* InP, beryllium-oxygen pair (Be_In–O_P), charge +2, atom: P with 1 O at 1.61 Å and 3 In at 2.55 to 2.60 Å, 1.6 Å from the defect: HSE06 ΔSCF on r2SCAN geometries (remark: such values missed their lab check, which had only other elements; one k-point can split like atoms by about 0.3 eV) P 2p core-electron binding energy shift (ΔCEBE) relative to the pristine lattice 1.76 eV
* 4H-SiC [P6_3mc], chlorine-phosphorus pair (Cl_C–P_Si), 4H polytype, charge +2, on the C site with 4 Si at 1.89 Å and the Si site with 4 C at 1.89 to 1.90 Å, atom: P with 3 C at 1.80 to 1.81 Å and 2 Si at 2.42 to 2.44 Å, part of the defect: HSE06 ΔSCF on r2SCAN geometries (remark: such values missed their lab check, which had only other elements) P 2p BE shift referenced to the phosphorus-on-silicon defect with charge +1 -1.67 eV
* ZrSiO4 [I41/amd], P on Si's site next to interstitial H, charge 0, atom: P with 1 H at 1.39 Å and 4 O at 1.61 to 1.67 Å, part of the defect: HSE06 ΔSCF on r2SCAN geometries (remark: such values missed their lab check, which had only other elements) P 2p BE shift referenced to the phosphorus-on-silicon defect with charge +1 -1.39 eV